DFT results

Compound; System; Method; Remark; Log10 of the rate of crossing the barrier in s⁻¹ (from the gas at 1 Torr, per free site, 25 °C); Log10 of the rate of crossing the barrier in s⁻¹ (from the gas at 1 Torr, per free site, 250 °C); Log10 of the rate of crossing the barrier in s⁻¹ (from the gas at 1 Torr, per free site, 600 °C); Log10 of the rate constant of crossing the barrier in s⁻¹ (from the adsorbed state, 25 °C)
α-cristobalite SiO2(101) with 4.9 single silanols per nm²; etch step (*O)SiF(CH3)2 + H2O(g) → *OH + SiF(CH3)2(OH)(g) (H2O breaking the last Si-O back bond), 1.63 nm² cell; transition-state theory on RPBE//r²SCAN+rVV10; r2SCAN+rVV10 missed its lab check on barriers; -21.4; -11.5; -6.1; -13.2